Simulation summary

We ran rev-vdW-DF2//r2SCAN+rVV10 on the reaction O-Zr(NMe2)3* + H2O → O-Zr(NMe2)2(OH)* + HNMe2 (co-reactant's ligand exchange; following O-H* + Zr(NMe2)4 → O-Zr(NMe2)3* + HNMe2; the grafted Zr is bonded to one O and two OH of the surface) on hydroxylated hexagonal La2O3(0001), with 10.0 OH per nm² (1.20 nm² cell) (remark: r2SCAN+rVV10 missed its lab check on barriers; a higher saddle may lie on the way; the saddle covers only a later part of the step) and found that its activation energy from the start of the reaction path is 0.58 eV, its transition-state energy relative to the separated reactants is -0.73 eV and its maximum uphill energy along the full pathway through desorption, from any state to any later one is 0.65 eV.
When the reaction Al(C2H5)3* + ZrF4* → Al(C2H5)3F* + ZrF3* on Al-terminated D023-ZrAl3(110) is calculated with r2SCAN+rVV10//rev-vdW-DF2 (remark: this method puts whole depositions too far uphill), the reaction energy at infinite separation of the adsorbed species is 0.86 eV.
When gaseous V(SiMe3)Cl3 (name: trichloro(trimethylsilyl)vanadium) is calculated with binary-encounter-Bethe (BEB) theory on Hartree-Fock orbitals with an ωB97M-V threshold (remark: not checked against measurements), the maximum total electron ionization cross section σ_max is 23.2 Å² and the electron energy at the ionization cross section maximum is 74 eV.
When an O atom (bonded to 1 In and 3 Zn; 3.82 Å from the defect) at an O vacancy holding one H (charge -1; as H on metal; the missing O was bonded to 1 In and 3 Zn; nearest metals Zn at 2.2 Å, Zn at 2.2 Å, Zn at 2.2 Å, In at 2.3 Å and Zn at 2.7 Å) in amorphous In-Zn oxide (In:Zn = 1:1) is calculated with LAK on r2SCAN geometries (remark: such values missed their lab check; a learned potential made the glass; it may ionize in a larger cell; metals trap two of the electrons, and in HSE06 such forms are almost never as stable as charge +1), the C_Q(¹⁷O) is 0.44 MHz.
We ran r2SCAN molecular dynamics on the recoil ejection of SiF2 from the surface of rearranged form of amorphous SiO2 with OH, then modified (added HF: 2.8 per nm²) (kick along the outward normal to the group SiF2 as a whole, which has 2 Si-O bonds to the surface and whose Si lies 3.09 Å below the highest atom, 1.45 nm² cell at 0 K, one trajectory after a recoil of 20.83 eV, the departing fragment being the kicked atoms with any ligands that hung on them, less any that have broken away) (remark: a learned potential made the glass) and found that its maximum backward pull on the departing fragment is 8.56 eV/Å and its rise of the leaving fragment at the point of greatest force pulling it back is 1.16 angstrom.
We ran HSE06 on cation-anion co-doped m-HfO2 (P21/c), V on 12.5% of cation sites, N on 6.25% of anion sites (stress-free, one quasi-random Hf28V4O60N4 cell) (remark: not checked against measurements) and found that its theoretical electronic band gap (counting any defect levels) is 3.60 eV.
When a C atom (bonded to 2 H, O and C; one of 3 alike) of intact adsorbed (3-aminopropyl)triethoxysilane on hydroxyl-covered monoclinic ZrO2(-111) with a bridging OH density of 4.5 × 10¹⁴ cm⁻² (coverage 0.75 per nm²) is calculated with HSE06 ΔSCF on r2SCAN+rVV10 geometries (remark: not checked against measurements; a bond of the surface opens), the core-level C 1s binding-energy shift (relative to C bonded to 2 H, O and C in gaseous APTES) is -0.20 eV.
When Au on Si's site next to Sn on Si's site in diamond cubic Si (space group Fd-3m) (charge +1, spin 1, about C3v symmetry, nucleus: Sn with 3 Si at 2.54 Å and 1 Au at 2.70 Å, part of the defect, 2.7 Å from the atom with the most spin) is calculated with r2SCAN on HSE06 geometries (remark: the ground state is unsure), the Voronoi spin population of the atom is 0.014 electrons.
When the reaction AlH(CH3)2* → Al(CH3)2* + H* on Al-terminated γ-TiAl(110) precovered with 4.4 N(CH3)2 per nm² (1.37 nm² cell) is calculated with RPBE//rev-vdW-DF2 (remark: the layer rearranges into a higher form than its reference, and a lower one may exist; an adsorbed state may be short-lived; the reactant is unbound in this method, so this means little), the activation energy from the adsorbed reactant is 0.02 eV.
When N atom on hexafluoroacetylacetonate-precovered Ru(0001), 1.3 hfac per nm² (1.59 nm² cell, hfac: hexafluoroacetylacetonate) is calculated with RPBE//rev-vdW-DF2 (remark: the same calculation in rev-vdW-DF2 missed its lab check on clean surfaces), the E_f (vs. NH3(g), H2(g)) is 0.00 eV.
We ran ωB97M-V/SMD//B3LYP-D4 on the aqueous Sn(OH)F2-OSn(OH)3 + H3PO4 reaction (Sn–O cleavage, SnO2 cluster model) (3 further explicit waters, etchant at 1 mol/L, a path on which the metal first binds the new group) (remark: this method missed its lab check; no saddle was found, so a constrained structure stands in for it; includes the metal's uptake of water; the metal may hold too few waters; forms with a further bridge, which can be much lower, were left out) and found that its free energy of the second transition state (Sn–O bond breaking) relative to the isolated reactants at 25 °C is -107.7 kJ/mol.
We ran transition-state theory on rev-vdW-DF2 on r2SCAN+rVV10 geometries on single Se atom on free-standing 1L h-BN with a four-atom vacancy of one B plus its three first neighbours (remark: not checked against measurements; bonds of the sheet break open; only between two bound sites, not for getting free; leaving the opening costs more; rough, by a factor of ten or more; no tunnelling) and found that its log10 of the rate constant in s⁻¹ for crossing the barrier through the sheet from the landing site at 25 °C is -6.6 and its log10 of the rate constant in s⁻¹ for crossing the barrier through the sheet from the landing site at 400 °C is 3.9.
We ran PBEsol on HSE06 geometries on a Sc–Nb defect pair (Sc(Hf)–Nb(Hf)) in m-HfO2 (charge +1, spin 1/2, about C1 symmetry, nucleus: Hf with 7 O at 2.03 to 2.23 Å, 2.15 Å from the atom with the most spin) and found that its Voronoi spin population of the atom is -0.010 electrons.
We ran RPBE on rescaled rev-vdW-DF2 geometries on Si/Ti-terminated C54-TiSi2(131) with one Ti atom at 2.8 Å depth replaced by Ir (axes a < b < c) (remark: the same calculation in rev-vdW-DF2 missed its lab check on pure metals) and found that its E_sub (Ir replacing Ti, solid Ir and Ti as references) is 0.65 eV and its E_seg (vs. equivalent site 4.6 Å deep, negative when this site is preferred) is 0.25 eV.
We ran r2SCAN molecular dynamics on one impact of a neutral 25 eV Ar atom on Ge(100)-2×1 fully covered by Cl-Ge-Ge-Cl dimers (incident along the normal, on a line that passes 0.71 Å from Ge 2.6 Å below the top and 1.29 Å from Ge 4.0 Å below the top, slab at 0 K) (remark: one trajectory, not a mean) and found that its final kinetic energy of the remaining atoms after 495 fs is 6.50 eV, its potential-energy increase ΔEp in the final frame, at 495 fs is 10.92 eV and its energy transferred to the surrounding solid, modelled by damping, over the full 495 fs trajectory is 4.32 eV.
When Hf-doped α-Ga2O3 (R-3c) with 3.12% of the Ga sites substituted (1.3×10²¹ cm⁻³) (periodic array of neutral dopants, at the undoped r2SCAN lattice, no spin-orbit coupling) is calculated with LAK on r2SCAN geometries (remark: not checked against measurements), the rigid-band Fermi level above the CBM of the pristine host at the same electron density is 1.258 eV and the DOS at the Fermi level in the rigid-band approximation (undoped host, same electron density) is 2e+21 per eV per cm³.
When a free-standing (101) slab of tetragonal (P42/nmc) Hf0.5Zr0.5O2 with 6 cation layers (indexed on a 3.6 × 3.6 × 5.2 Å cell, Hf and Zr in alternate planes, with 2 H2O taken up on each face, doped with 2 Y for Hf and 1 O vacancy per 45 Å² cell, dopants in the outermost cation layer at the face with the higher vacuum level before doping) is calculated with LDA on r2SCAN+rVV10 geometries (remark: not checked against measurements; sensitive to the arrangement of H), the vacuum-level step of the doped film minus that of the undoped film (each as the originally higher-level face minus the other) is -1.53 eV.
When one Ar atom in amorphous Ta3N5 (at one cell's bottleneck, in a ring of 5 Ta and 5 N atoms, centred 1.58 Å from the nearest atom of the undisturbed glass, closest contact Ar to N 2.49 Å) is calculated with transition-state theory on r2SCAN+rVV10 (remark: not checked against measurements; a learned potential made the glass; bonds of the glass change; a lower path may be missing; uncertain by an order of magnitude or more; a real film may be far more permeable), the log10(P in mol/m/s/Pa) for the given cell, dilute-gas regime, 25 °C is -126.1, the log10(P in mol/m/s/Pa) for the given cell, dilute-gas regime, 200 °C is -84.8 and the log10(P in mol/m/s/Pa) for the given cell, dilute-gas regime, 400 °C is -63.9.
When gaseous Hf(vinyl)(NMe2)3 (name: tris(dimethylamido)(vinyl)hafnium) is calculated with G0W0@ωB97X-D3(BJ)//ωB97X-D3(BJ) (remark: not checked against measurements), the ionisation energy of occupied level 13, counted from the highest, degenerate levels grouped is 19.8 eV, the ionisation energy of occupied level 14, counted from the highest, degenerate levels grouped is 22.8 eV, the ionisation energy of occupied level 15, counted from the highest, degenerate levels grouped is 27.0 eV and the ionisation energy of occupied level 16, counted from the highest, degenerate levels grouped is 39.2 eV.
We ran rev-vdW-DF2 on atomic H adsorbed on Si-terminated NiSi2(111) precovered with 7.8 Cl per nm² (1.15 nm² cell) (remark: this method missed its lab check on clean surfaces) and found that its formation energy E_f with respect to gaseous H2 is 0.14 eV and its change in E_ads with respect to the pristine surface (positive = less strongly bound) is 0.42 eV.
When an O atom (neighbours Ga at 1.85 Å (which has 4 O), Zn at 2.00 Å (3 O), In at 2.05 Å (5 O), Zn at 2.42 Å (6 O); 2.78 Å from the defect) at an O vacancy (charge 0; the missing O was bonded to 1 In and 2 Zn; nearest metals Zn at 1.7 Å, Zn at 1.8 Å, In at 1.8 Å, In at 3.2 Å and Ga at 3.5 Å) in amorphous indium gallium zinc oxide with an atomic ratio of In:Ga:Zn = 3:1:2 (1 eV broadening, energy scale calibrated to ZnO's measured peak) is calculated with LAK with a full core hole on r2SCAN geometries (remark: such values missed their lab check; a learned potential made the glass), the oxygen K-edge photoabsorption onset (defined by σ reaching 0.25 Mb) is 531.99 eV, the absorption-weighted mean photon energy ⟨E⟩ at the O K edge from 528 to 548 eV is 538.54 eV, the O K-edge XANES peak energy (peak 1 of 5) is 533.7 eV, the photon energy of O K-edge absorption peak 2 of 5 is 535.2 eV, the energy of the 3rd of 5 peaks in the O K-edge XAS spectrum is 538.3 eV and the O K-edge XANES peak energy (peak 4 of 5) is 541.1 eV.
When an O dangling bond (backed by one Al and one H) with added H near the interface of amorphous Al2O3 on monolayer WSe2 (0.8 Å into the amorphous Al2O3 from interface 2) is calculated with HSE06+D3(BJ) (remark: one site in one model), the net magnetic moment (spin only) in charge state 0 is 0.00 μB.
We ran r2SCAN+rVV10//rev-vdW-DF2 on the reaction Hf(CpH)Cl2* → HfCl2* + CpH* on Hf/N-terminated HfN(100) (remark: the same calculation in rev-vdW-DF2 missed its lab check; only an estimate, as no saddle converged) and found that its activation energy from the adsorbed reactant is 0.94 eV.
We ran PW6B95-D3(BJ)//ωB97X-D3(BJ) on the reactant complex of the gas-phase abstraction Ru(cymene)(tmm) + F → Ru(cyclo[C(CH(CH3)2)CHCHC(CH2)CHCH])(tmm) + HF (doublet; cymene: p-cymene, tmm: trimethylenemethane) (remark: not checked against measurements) and found that its 298 K enthalpy referenced to the isolated reactants is -224.2 kJ/mol.
When the Si3H8* → SiH3SiH2SiH2* + H* step on Si-terminated CoSi2(111) at an N,N'-diisopropylacetamidinate (iPr-amd) precoverage of 1.3 nm⁻² (1.49 nm² cell, iPr-amd: N,N'-diisopropylacetamidinate) is calculated with RPBE//rev-vdW-DF2, the reverse activation energy relative to the separately adsorbed products is 1.17 eV and the energy of the activated complex relative to the reactant in the gas phase is 1.85 eV.
We ran PBE0-D3(BJ) on r2SCAN+rVV10 geometries on the reaction Sn-O + H2O → Sn-OH + H-O of one molecule with one Sn-O bond in ZnSnO3 with an amorphous structure (at one 2.13 Å bond picked as typical, with the attacked Sn bonded to 6 O, and the leaving O to 1 Zn and 2 Sn at angles of 102° and 134° to the bond) (remark: a learned potential made the glass; the molecule falls apart with no barrier; the attacked bond doesn't fully break) and found that its theoretical Γ–Γ gap of the periodic cell in the product configuration is 2.84 eV.
We ran r2SCAN+rVV10//rev-vdW-DF2 on the reaction Mo((CH3)3CN)2(N(CH3)2)2* → Mo((CH3)3CN)2(CH3NCH2)(N(CH3)2)* + H* on Si-terminated Mo3Si(110) (remark: the same calculation in rev-vdW-DF2 missed its lab check) and found that its activation energy from the adsorbed reactant is 1.04 eV.
When an ordered monolayer of the phosphonic acid C12H27O3P (R-PO(OH)2 → RPO3H* + ½ H2, R = dodecyl) on bare Cu(110) substrate (3.72 molecules per nm², 1 per cell) is calculated with r2SCAN+rVV10 on rev-vdW-DF2 geometries (remark: not checked against measurements), the bare-surface work function Φ0 is 4.55 eV.
When a Zn atom (neighbours O at 1.97, 2.01 and 2.07 Å; H at 1.62 Å; nearest metal Zn at 2.82 Å; 1.62 Å from the defect) at interstitial H (charge -1; as H on metal; nearest metals Zn at 1.6 Å, Zn at 1.7 Å, Zn at 2.5 Å, Zn at 3.0 Å and Ga at 3.0 Å) in Ga-Zn-O in the amorphous phase (Ga:Zn at. ratio 1:5) is calculated with r2SCAN ΔSCF (remark: not checked against measurements; a learned potential made the glass; usually not the lowest form at this charge; includes a lasting rearrangement of the glass; without the cell's charged background, about 0.2 eV higher per unit of positive charge), the Zn 2p core-level binding energy shift relative to the Zn average in the defect-free film is 0.05 eV.
When the oxidation of the Si–Ge bond in Si(GeH3)2(OH)-GeH3 (a cluster model of SiGe) by aqueous H2O2 in the presence of HF (3 further explicit waters, etchant at 1 mol/L, its parts already together, multistep oxidation) is calculated with B3LYP-D4/C-PCM (remark: this method missed its lab check; a structure keeps a stray imaginary mode; ωB97M-V's barriers for Ge and SiGe are far above those from measured etch rates), the free-energy increase ΔG at 25 °C between the two states identified by ωB97M-V as setting the barrier is 79.6 kJ/mol.
When B3-type ZnO with cation-site occupancies of 25% Li and 25% B (stress-free, one quasi-random Zn24Li12B12O48 cell) is calculated with PBEsol (remark: not checked against measurements), the relative energy (wurtzite phase = 0) is 7.1 meV per formula unit.
We ran r2SCAN on the oxygen vacancy with an added sulfur atom near the interface of amorphous Al2O3 deposited on β-Ga2O3(-201) (1.1 Å into the β-Ga2O3 from interface 1) (remark: one site in one model; the same calculation in HSE06 missed its lab check) and found that its (+2/0) charge transition level above the VBM of β-Ga2O3 is 0.86 eV.